Compound & Space group & Method & Result \\
\hline
Ca$_{2}$(SO$_{4}$)(OH)$_{2}$ & C2/c & r²SCAN & distance to the next valence band 0.00 eV \\
Y$_{3}$ZrS$_{6}$ & R-3 & r²SCAN & net moment 0.10 μB per atom \\
Ac$_{3}$WO$_{6}$Cl$_{3}$ & P6$_{3}$/m & r²SCAN & energy of formation -3.26 eV per atom \\
Lu$_{5}$Si$_{3}$B & P6$_{3}$/mcm & r²SCAN & nearest neighbours (Lu–B) 2.50 Å; nearest neighbours (Lu–Si) 2.89 Å \\
PdAu$_{5}$Zn$_{6}$ & Immm & r²SCAN & width of hyperbolic range 0.00 eV; mean interband ε2 from 800 to 2500 nm 15 \\
ZrH$_{2}$Po & R3m & r²SCAN & mean electron mass 0.34 electron masses \\
cadmium tetrabromoaluminate (CdAl$_{2}$Br$_{8}$) & C2/m & r²SCAN+rVV10 & electron mass (at 12° from a) 0.50 m_e; electron mass (along b) 0.77 m_e; electron mass (at 12° from the normal to the ab plane) 0.80 m_e \\
B2CuNi5 & Immm & r²SCAN & permittivity at 633 nm (ε1) -3.9; permittivity at 633 nm (ε2) 18 \\
Sc$_{5}$SbSe$_{4}$ & Immm & r²SCAN & colour CIELAB (L*) 54; colour CIELAB (a*) 6; colour CIELAB (b*) -5; colour CIELAB (C*) 7 \\
Ca$_{3}$Ni$_{2}$Ge$_{4}$ & C2/m & r²SCAN & permittivity at 633 nm (ε1) 0.36; permittivity at 633 nm (ε2) 13 \\
BaNpHfO6 & P-31c & r²SCAN+U & net moment 0.11 μB per atom \\
SrTb$_{2}$O$_{4}$ & Pnma & r²SCAN & mean Bader basin volume (Sr) 16.4 Å³; mean Bader basin volume (Tb) 13.9 Å³; mean Bader basin volume (O) 14.8 Å³ \\